Calculated properties

- orthorhombic Ba4BiI5 (Immm): PET-OMAD-S (machine-learned potential) frequency of the lowest Γ-point optical mode (negative values denote imaginary frequencies) 15.41 cm^-1
- rhombohedral AuGa4Sb (R-3m): DFT-PBEsol frequency of the lowest Γ-point optical mode (negative values denote imaginary frequencies) 16.83 cm^-1
- tetragonal Ba2TaSnO6 (P4/mmm): DFT-PBEsol frequency of the lowest Γ-point optical mode (negative values denote imaginary frequencies) -36.29 cm^-1
- hexagonal VCrCo6 (P-6m2): DFT-PBEsol frequency of the lowest Γ-point optical mode (negative values denote imaginary frequencies) 163.2 cm^-1